Formula & System & Method & Remark & Quadrupole coupling C_Q of ¹⁷O [MHz] \\
\hline
melt-quenched amorphous InGaZnO4 (quench rate 270 K/ps) & O atom (bonded to 1 In and 2 Ga; 3.02 Å from the defect) at interstitial H (charge +1; as a hydroxyl; nearest metals Zn at 2.6 Å, Ga at 2.7 Å, In at 2.7 Å, Zn at 2.7 Å and Zn at 2.8 Å) & LAK on r²SCAN geometries & such values missed their lab check; a learned potential made the glass & 4.04 \\